Within HSE06 on r2SCAN geometries, a Ga atom (neighbours O at 1.84, 1.87 and 1.87 Å; H at 1.62 Å; nearest metal Zn at 3.16 Å; 1.62 Å from the defect) at an O vacancy holding two H (charge 0; as two H on metals; the missing O was bonded to 2 In, 1 Ga and 1 Zn; nearest metals In at 2.0 Å, Ga at 2.3 Å, In at 2.5 Å, Zn at 2.5 Å and Zn at 3.4 Å) in amorphous InGaZnO4 of low density (4.75 g/cm³) (remark: such values missed their lab check; a learned potential made the glass; the sign means little, as η is near 1) is found to have a ⁷¹Ga QCC (C_Q) of 10.6 MHz and a quadrupole asymmetry parameter η of 0.90.